Computed values

## Ca2SiS4 (calcium thiosilicate) (P21/m, No. 11)
MACE-MPA-0+D3(BJ) (machine-learned potential) results
ΔE_f: -1.7 eV atom⁻¹

## Ca4SbSe2Cl (I4/mmm, No. 139)
HSE06 results
ΔE_f: -1.9 eV atom⁻¹

## TiMoS2Te2 (P-6m2, No. 187)
LDA results
remark: doubtful: it includes the strain energy of another functional's geometry
ΔE_f: -0.8 eV atom⁻¹

## GaAl3N3As (P3m1, No. 156)
PBEsol results
ΔE_f: -0.7 eV atom⁻¹

## Cu2HgSnSSe3 (Amm2, No. 38)
HSE06 results
remark: doubtful: it includes the strain energy of another functional's geometry
ΔE_f: -0.3 eV atom⁻¹

## ZnN4H8Cl2 (C2/m, No. 12)
RPA@r2SCAN results
ΔE_f: -0.4 eV atom⁻¹

## Hf2TaVCr8 (P-4m2, No. 115)
r2SCAN results
ΔE_f: 0.1 eV atom⁻¹

## Ba2ScAuO6 (Fm-3m, No. 225)
MS-PBEl results
remark: doubtful: it includes the strain energy of another functional's geometry
ΔE_f: -2.1 eV atom⁻¹

## Cs4Au2AsP (Amm2, No. 38)
vdW-DF-cx results
remark: doubtful: it includes the strain energy of another functional's geometry
ΔE_f: -0.5 eV atom⁻¹

## BaMg2Pd (Cmcm)
PBEsol results
ΔE_f: -0.4 eV atom⁻¹

## YAgO2 (P63/mmc, No. 194)
PBEsol results
ΔE_f: -2.3 eV atom⁻¹

## Hf3FeIr2 (P4/mmm, No. 123)
PBEsol results
ΔE_f: -0.7 eV atom⁻¹